Calculated properties

Within r²SCAN+rVV10//rev-vdW-DF2, the reaction Ir(acac)2* → Ir(acac)* + acac* on Al/Ir-terminated IrAl(110) (acac: acetylacetonate) (remark: this method puts whole depositions too far uphill) is found to have a reaction energy relative to isolated adsorbed species, without coadsorbate interactions of -0.41 eV.
Within LC-ωPBE-D3(BJ)/SMD//B3LYP-D4 with no outer waters, the aqueous conversion of [YF(H2O)7]²⁺ (dodecahedral, singlet) to [YF(H2O)6]²⁺ (pentagonal bipyramidal, singlet) (stoichiometry completed with H₂O(l)) (remark: not checked against measurements) is found to have a standard Gibbs free energy change at 25 °C of 8.1 kJ mol⁻¹.